Simulation summary

## P_Ge substitutional defect with 7 Ti, 1 Ge and 1 Si neighbours in the a-Ti0.50(Si,Ge)0.50 contact layer on Si0.5Ge0.5 (site 6 of sample 4)
a tunnelling model on r2SCAN (VASP, relaxed) results
log₁₀(ρ_c in Ω·cm²): -8.93

## Ge hopping along Si³⁺-Ge(for O)-Si⁴⁺ at a Si(001)/SiO2 interface, model A (across 2: Si-O-Si 124°)
PET-MAD (a learned potential) results
energy difference for the hop (final minus initial): -0.310 eV

## O2 interacting with the Ni(111) slab carrying 1/2 ML of chemisorbed oxygen
BEEF-vdW (VASP, free layers: 2, k points: 12, layers: 4) results
ΔE‡(O2 dissociation): 1.28 eV
dissociative chemisorption energy ΔE_diss of O2: -0.27 eV
surface work function φ prior to O2 adsorption: 6.77 eV

## a-Ti0.62(Si,Ge)0.38/Si0.5Ge0.5 junction (sample 4) with one Ge atom of the amorphous film (site 6, next to 7 Ti and 2 Si) replaced by Ga
a tunnelling model on HSE06 + spin-orbit coupling results
log₁₀(ρ_c in Ω·cm²): -8.88